the gas-phase dissociative ionization e⁻ + GeMe3(SMe) → GeMe3⁺ + SMe + 2 e⁻ was studied in PBE0-D3(BJ)//ωB97X-D3(BJ) (remark: not checked against measurements), where its reaction threshold energy from thermochemistry at 0 K equals 9.58 eV.
Within ωB97M-V//ωB97X-D3(BJ), the gas-phase dissociative electron attachment e⁻ + WHF2 → WHF + F⁻ (remark: not checked against measurements; a ground state's spin is unsure) is found to have a reaction threshold energy from thermochemistry at 0 K of 2.55 eV.